ωB97M-V/SMD//B3LYP-D4 predicts that cleavage of B-O in BF2-OSi(OH)3 (cluster model for borosilicate glass) by HF alongside HCl, in water (explicit solvation by 3 extra waters, 1 molar etchant in preassociated form, associative channel) (remark: this method missed its lab check; no saddle was found, so a constrained structure stands in for it) has an E_elec rel. to isolated reactants (TS1, B-F formation/H transfer) of -52.3 kJ/mol and an electronic energy of TS3 (B-O bond cleavage) relative to the separated reactants of -33.1 kJ/mol.
ωB97M-V/SMD//B3LYP-D4 gives HF2⁻ attack on Si(SiH3)3–Br (molecular model of silicon after a halogen etch) in water with rupture of the Si–Br bond (4 extra explicit H2O, [etchant] = 1 M, associative pathway) (remark: this method missed its lab check; no saddle was found, so a constrained structure stands in for it) an electronic energy of the first transition state (Si-F bond formation) relative to the separated reactants of -40.3 kJ/mol and an electronic energy change from the isolated reactants to transition state 2 (Si-Br bond dissociation) of -69.8 kJ/mol.